Simulation summary

Ru substituting for Ga in Heusler Co2MnGa in Fm-3m (1 in 8) was studied in DFT-PBEsol, where its N(E) within ~0.4 eV of EF equals 0.687 states/eV per atom, its spin polarisation near the Fermi level equals 46.64 %, its net spin magnetic moment per cell equals 37 μB and its largest atomic spin magnetic moment equals 2.811 μB. Within DFT-HSE06, a neutral vacancy on the Sr sublattice (VSr) (3-fold site) in Sr5BiAs2 in No. 140 (cell size N_atoms = 32) is found to have a N(E) within ~0.4 eV of EF of 0.220 states/eV per atom. Within DFT-HSE06, Ta substituting for Sc in Mg2ScPd in Cmcm (1 in 6) is found to have a N(E) within ~0.4 eV of EF of 0.522 states/eV per atom. Within DFT-r2SCAN, Y4HfCN4 in No. 87 is found to have a N(E) within ~0.4 eV of EF of 0.086 states/eV per atom and a ΔE_mix vs. I4/m Y4HfN5 and I4/m Y4HfC5 of -67.47 meV atom⁻¹. Within r2SCAN-L, a neutral W interstitial in WSn3S5Se3 in Cm (24-atom cell) is found to have a N(E) within ~0.4 eV of EF of 0.317 states/eV per atom. Ni3Ag3Sn2 in No. 25 was studied in MN15-L, where its N(E) within ~0.4 eV of EF equals 0.562 states/eV per atom. Ta2GaC MAX phase in P63/mmc was studied in r2SCAN+SOC, where its N(E) within ~0.4 eV of EF equals 0.337 states/eV per atom. A neutral native As interstitial (As(i)) in Ga3BN2As2 in No. 8 (cell size N_atoms = 32) was studied in DFT-HSE06, where its N(E) within ~0.4 eV of EF equals 0.093 states/eV per atom. Within DFT-HSE06, substitutional Sb on the Bi site (SbBi) in Sr3BiO6 in No. 148 (sublattice concentration 1/4) is found to have a N(E) within ~0.4 eV of EF of 0.798 states/eV per atom. Within DFT-PBEsol, Cd substituting for Ga (14-fold site) in Ru3PtGa4 in R-3m (1 in 16) is found to have a N(E) within ~0.4 eV of EF of 0.458 states/eV per atom. ZrInAl2 in No. 119 was studied in v2-sregTM, where its N(E) within ~0.4 eV of EF equals 0.356 states/eV per atom. Within r2SCAN+rVV10, Al substituting for Sn in HfSnTe4 in P3m1 (1 in 4) is found to have a N(E) within ~0.4 eV of EF of 0.315 states/eV per atom. Within r2SCAN-L, CaMgNiGe2 in No. 119 is found to have a N(E) within ~0.4 eV of EF of 0.498 states/eV per atom. Within DFT-PBEsol, IrSn in No. 63 is found to have a N(E) within ~0.4 eV of EF of 0.433 states/eV per atom. Within DFT-PBEsol, substitutional Bi on the Sn site (BiSn) in LaPt3Sn in No. 3 (sublattice concentration 1/6) (remark: doubtful: it relaxed to a cell whose proportions differ from the given one's by over 8%) is found to have a N(E) within ~0.4 eV of EF of 0.412 states/eV per atom. Within DFT-r2SCAN, Ti23PbAu8 in I-4m2 is found to have a N(E) within ~0.4 eV of EF of 1.008 states/eV per atom. PtNi2B in No. 63 was studied in r2SCAN+rVV10, where its N(E) within ~0.4 eV of EF equals 0.659 states/eV per atom. Within DFT-PBEsol, Ta8CoNi3Al12 in R-3m is found to have a N(E) within ~0.4 eV of EF of 0.626 states/eV per atom and a ΔE_mix vs. R-3m Ta2NiAl3 and R-3m Ta2CoAl3 of 0.925 meV atom⁻¹. Within OFR2, substitutional Se on the S site (SeS) in 1T-NbS2 (sublattice concentration 1/18) is found to have a N(E) within ~0.4 eV of EF of 0.535 states/eV per atom. A neutral vacancy on the Zr sublattice (VZr) in Zr2InAl in No. 123 (cell size N_atoms = 32) was studied in DFT-r2SCAN (remark: doubtful: the average over energy may be far from the value at the Fermi level itself, and can even change the other way), where its N(E) within ~0.4 eV of EF equals 0.621 states/eV per atom. Substitutional Sr on the In site (SrIn) in φ-AgIn2 in No. 140 (sublattice concentration 1/16) was studied in DFT (LDA), where its N(E) within ~0.4 eV of EF equals 0.386 states/eV per atom. Nb3S4 in No. 176 was studied in DFT-r2SCAN, where its N(E) within ~0.4 eV of EF equals 0.423 states/eV per atom. Substitutional Mn on the Si site (MnSi) in Mn5Si3-type Zr5Si3 (sublattice concentration 1/12) was studied in r2SCAN+rVV10, where its N(E) within ~0.4 eV of EF equals 0.569 states/eV per atom, its spin polarisation near the Fermi level equals 0.14 %, its net spin magnetic moment per cell equals 3.58 μB and its largest atomic spin magnetic moment equals 3.643 μB. Substitutional Ir on the Co site (IrCo) in CoAlSi in No. 216 (sublattice concentration 1/8) was studied in HSE12, where its N(E) within ~0.4 eV of EF equals 0.424 states/eV per atom.